Calculated properties

r2SCAN gives tetragonal TiTa2Rh [P4mm] an abs. cross section per particle volume (small sphere in water, 400–700 nm) of 14 μm²/μm³ and an abs. cross section per particle volume (small sphere in water, 700–1350 nm) of 3.6 μm²/μm³. r2SCAN gives orthorhombic CaAs2 [Pnma] an abs. cross section per particle volume (small sphere in water, 400–700 nm) of 7.5 μm²/μm³ and an abs. cross section per particle volume (small sphere in water, 700–1350 nm) of 3.0 μm²/μm³.